{"compound": "Ta8Zn", "system": "(110) film, about 14 Å thick", "method": "vdW-DF3-opt2", "electron work function [eV]": 5.02}
{"compound": "Ca₂Ir₂InSn₃", "space_group": "Cm", "system": "neutral V_Ca (next to 3 In, 3 Ir and 7 Sn), 32 atoms per supercell, pure elements as reference", "method": "HSE06", "remark": "doubtful: it includes the strain energy of another functional's geometry", "E_form [eV]": 2.90}
{"compound": "MnFeCoPt", "space_group": "P4mm", "method": "PET-OMat-S (machine-learned potential)", "Hill-averaged shear modulus G_H [GPa]": 60.27, "isotropic Young's modulus in the Voigt–Reuss–Hill (VRH) scheme [GPa]": 160.2, "elastic tensor component C11 [GPa]": 232.2, "elastic tensor component C12 [GPa]": 77.94, "elastic tensor component C13 [GPa]": 152.2, "elastic tensor component C33 [GPa]": 190.6}
{"compound": "Sn₃Ge₃Si", "space_group": "Cm", "system": "neutral Hᵢ, 42 atoms per supercell, pure elements as reference", "method": "r2SCAN", "E_form [eV]": 0.86}
{"compound": "Mg₂C₃", "space_group": "P2₁/c", "system": "F_C (2-fold site), on 1 of 18 sublattice sites", "method": "r2SCAN", "substitution energy [eV]": 4.20}
{"compound": "wolframite-type InVO₄", "system": "Fe_V, on 1 of 4 sublattice sites", "method": "r²SCAN+rVV10", "net magnetic moment of the simulation cell (spin only) [μ_B]": 3, "highest spin moment of any atom [μ_B]": 2.298}
{"compound": "Ca₆VO₈", "space_group": "I4/mmm", "method": "PBEsol", "spin polarization ratio near the Fermi energy [%]": 98.74, "highest spin moment of any atom [μ_B]": 0.834}
{"compound": "Ir₂Ag₃PtNi₂Al₈", "space_group": "Amm2", "method": "SCAN+rVV10", "remark": "doubtful: it includes the strain energy of another functional's geometry", "formation energy from the elements [eV atom⁻¹]": -0.65}
{"compound": "Ti₂CoAl", "space_group": "R3m", "system": "(112̄0)-oriented surface, t_film = 4.3 Å", "method": "PBEsol+DMFT", "maximum dynamically screened moment of a d shell in the paramagnetic state [μ_B]": 0.447, "maximum equal-time d-shell moment [μ_B]": 1.744, "quasiparticle mass renormalisation": 1.416}
{"compound": "HfSn₂S₆", "space_group": "P3̄1m", "method": "HISS", "calculated E_g (direct) [eV]": 2.231}
{"compound": "HPbOI", "system": "sheet", "method": "HSE06", "EA [eV]": 2.82}
{"compound": "AgRh₅Se₈", "space_group": "I4̄m2", "system": "neutral V_Rh (6-fold site), 28-atom simulation cell", "method": "rev-vdW-DF2", "N(E) within ~0.4 eV of E_F [states/eV per atom]": 0.567}
{"compound": "Y₈CoIr₃Pd₂", "space_group": "Pm", "method": "HSE06", "N(E) within ~0.4 eV of E_F [states/eV per atom]": 0.430, "ΔH_mix relative to Y₄Ir₂Pd (R3̄m) and Y₄Co₂Pd (R3̄m) [meV/atom]": 1.469}
{"compound": "NiAuAgIn2", "space_group": "P3m1", "system": "neutral Ag-on-In antisite (next to 3 Ag, 3 Au, 3 In and 2 Ni), 30-atom cell, from the pure elements", "method": "r²SCAN+SOC", "remark": "doubtful: it includes the strain energy of another functional's geometry", "E_form [eV]": 0.58}
{"compound": "Ba₄As₂S", "space_group": "Fd3̄m", "method": "WC", "remark": "doubtful: it includes the strain energy of another functional's geometry", "formation energy from the elements [eV atom⁻¹]": -1.28}
{"compound": "In₂Ga₄P₃As₃", "space_group": "P1", "system": "neutral As_In (next to 4 As), 24 atoms per supercell, pure elements as reference", "method": "PBEsol", "E_form [eV]": 1.40}
{"compound": "LaPO4", "space_group": "P21/c", "system": "Cl substituting for O (site 2 of 4), 1 in 16", "method": "PBEsol", "remark": "doubtful: it relaxed to a cell whose proportions differ from the given one's by over 8%", "calculated widest band gap in the vicinity of the Fermi level [eV]": 2.205, "calculated energy of the lowest unoccupied state relative to the highest occupied state [eV]": 0.845, "measured": "undoped LaPO4 (P21/c): band gap 8.7 eV"}
{"compound": "Ca2Zn6Si3", "space_group": "P31m", "system": "neutral Zn vacancy (4-fold site), 33-atom cell", "method": "LDA", "N(E) within ~0.4 eV of E_F [states/eV per atom]": 0.284}
{"compound": "SrPdAuAs₂", "space_group": "P4/nmm", "system": "(100)-oriented surface, t_film = 6.7 Å", "method": "vdW-DF3-opt1", "electron work function [eV]": 4.44}
{"compound": "PtTa2S6", "space_group": "C2/m", "method": "rVV10", "lowest optical phonon frequency at Γ (imaginary shown as negative) [1/cm]": 57.61}
{"compound": "ZrMo₂ReS₈", "space_group": "Pmm2", "system": "In_Mo (site 2 of 2), on 1 of 4 sublattice sites", "method": "HSE06+D3(BJ)", "N(E) within ~0.4 eV of E_F [states/eV per atom]": 0.222}
{"compound": "FeCu2Ga3", "space_group": "P4/mmm", "method": "r2SCAN", "remark": "doubtful: a missing or small moment may come from starting with too little spin, or none", "N(E) within ~0.4 eV of E_F [states/eV per atom]": 0.273}
{"compound": "ordered Hf₀.₅Ti₀.₅Te₂", "space_group": "P3̄m1", "system": "neutral V_Te (site 1 of 4), 36 atoms per supercell, pure elements as reference", "method": "rev-vdW-DF2", "E_form [eV]": 2.25}
{"compound": "La₂CuSi₂", "space_group": "C2/m", "method": "PET-OMAD-S (machine-learned potential)", "average volume per atom [Å^3/atom]": 21.6}
{"compound": "ordered Cs₀.₂Rb₀.₈I", "space_group": "Immm", "system": "(100)-oriented surface, t_film = 7.8 Å", "method": "HSE06", "calculated E_g (direct) [eV]": 4.095}
{"compound": "Ti₃VN₄", "space_group": "Cmmm", "method": "LDA", "N(E) within ~0.4 eV of E_F [states/eV per atom]": 0.499}
{"compound": "CuSbTe", "space_group": "Pnma", "method": "r2SCAN", "Hill-averaged shear modulus G_H [GPa]": 22.84, "isotropic Young's modulus in the Voigt–Reuss–Hill (VRH) scheme [GPa]": 59.72, "ν (Hill average)": 0.307, "v_L (polycrystal) [km s⁻¹]": 3.672, "transverse sound velocity v_t of the polycrystalline aggregate [km s⁻¹]": 1.937, "Debye temperature from elastic constants [K]": 211.2}
{"compound": "WTiSiC₃", "space_group": "P3m1", "system": "Ge_C (next to 1 Ti and 3 W), on 1 of 12 sublattice sites", "method": "r2SCAN", "substitution energy [eV]": 1.64}
{"compound": "BaSeS", "space_group": "Cmcm", "system": "sheet, 3-layer", "method": "rVV10", "EA [eV]": 3.82}
{"compound": "ordered Hf₀.₅Zr₀.₅Ta₂", "space_group": "F4̄3m", "system": "neutral V_Ta, 24 atoms per supercell, pure elements as reference", "method": "PBEsol", "E_form [eV]": 1.35}
{"compound": "MgPt₅Al₂", "space_group": "I4/mmm", "system": "(100)-oriented surface, t_film = 10.0 Å", "method": "MACE-MPA-0 (machine-learned potential)", "surface energy [J m⁻²]": 1.54}
{"compound": "CdZn₂Se₃", "system": "sheet", "method": "PBEsol", "EA [eV]": 3.78}